compound; space group; method; remark; result
ordered Mg0.5Cd0.5S0.625Se0.375; No. 160; PET-OMat-S (machine-learned potential); without LO-TO splitting; top optical phonon 363 cm-1
C3Mo2Nb3Ta; No. 156; PBEsol; -; density of states within about 0.2 eV of the Fermi level 0.405 states/eV per atom